DFT results

compound  space group  case  method  remark  result
In2AlPSb2  P1  -  DFT-PBEsol  -  volume 29 Å³/atom
MgZnCd5O7  Cm  -  DFT (r2SCAN)  -  D_calc 6.101 g/cm³; mean distance to the closest neighbouring atom 2.065 Å; unit-cell edge length a 24.95 Å; unit-cell parameter b 3.440 Å; lattice constant c 4.940 Å; ∠(a, c) of the conventional cell 101.4 degrees
W-phase Zn2YMg  -  -  hybrid DFT (HSE06)  -  DOS within ~0.2 eV of EF 0.328 states/eV per atom; avg. Fermi velocity vF 8.200 10⁵ m/s
Ti2Ba3S7  I4/mmm  -  HISS  -  volume 24 Å³/atom
δ-Sb2Te  -  uniaxial strain ∥ [1-100]: +1.6%  DFT (LDA)  -  volume 30 Å³/atom
CuPtZr4  Cmmm  -  DFT (r2SCAN)  -  unit-cell edge length a 4.640 Å; unit-cell parameter b 11.00 Å; lattice constant c 4.639 Å; D_calc 8.744 g/cm³; mean distance to the closest neighbouring atom 2.876 Å
AlCuAg2  P4mm  -  HISS  -  theoretical electronic band gap 0.0 eV
Al3InP2Sb2  P-4m2  -  hybrid DFT (HSE06)  -  theoretical electronic band gap 1.7 eV
β-W  -  biaxially strained by -1.2% in the (110) plane  MACE-MPA-0 (machine-learned potential)  -  strain energy 5.188 meV atom⁻¹; mean in-plane stress σ∥ (positive = tensile) -4.414 GPa
infinite-layer CuCaO2  -  -  PBEsol+D4  -  volume 11 Å³/atom
CaBaSe2O6  R-3  -  DFT-PBEsol  -  single-crystal elastic constant C13 36.99 GPa; single-crystal elastic constant C33 55.28 GPa; single-crystal elastic constant C44 19.82 GPa; Poisson's ratio from the Hill-averaged bulk and shear moduli 0.309; aggregate compressional wave velocity VP 4.443 km/s; isotropic aggregate VS 2.335 km/s
Ti2Y  R-3m  -  optPBE-vdW  -  formation energy per atom 0.2 eV atom⁻¹
Ga4Se3S  P6_3mc  -  rVV10  -  volume 25 Å³/atom
Zn2Ba2O2SeTe  P3m1  -  DFT-PBEsol  without LO-TO splitting  maximum zone-center phonon frequency (no LO-TO splitting) 570 cm-1
c-BN  -  uniaxial strain ∥ [111]: +2.4%  CHGNet 0.3.0 (machine-learned potential)  -  strain energy 6.069 meV atom⁻¹; uniaxial tensile stress (negative in compression) 14.40 GPa
RuTi3CN3  R3m  -  DFT-PBEsol  -  DOS within ~0.2 eV of EF 0.506 states/eV per atom